First-principles data

FePt9Cu2 intermetallic (P4/mmm), neutral vacancy on the platinum sublattice (VPt) (site 1 of 4), 48-atom cell, from the pure elements; PET-OMat-S (machine-learned potential) (remark: not the ground state); formation energy 1.22 eV
Ca3LaAu4 intermetallic (Im-3m), neutral calcium interstitial (Ca_i), 32-atom cell, from the pure elements; r2SCAN-L (remark: doubtful: it includes the strain energy of another functional's geometry); formation energy 2.93 eV